4H-carborundum, point defect Be_Si, on the hexagonal site of Si, net spin 1 μB at charge -1 and 0 μB at charge -2
functional: HISS
remark: such values missed their lab check
vertical emission energy if radiative (electron capture at charge -1): 1.31 eV
vertical photoionization energy (electron release from charge -2): 2.93 eV
vertical emission energy if radiative (hole capture at charge -2): 0.75 eV
vertical photoionization energy (hole release from charge -1): 2.37 eV